| formula | symmetry | case | method | energy relative to the unstrained structure [meV/atom] | avg. in-plane stress (+ = tension) [GPa] |
|---|---|---|---|---|---|
| CoCuFeNi | Pmm2 | (001) in-plane biaxial strain of +3% | CHGNet 0.3.0 (machine-learned potential) | 9.991 | 4.750 |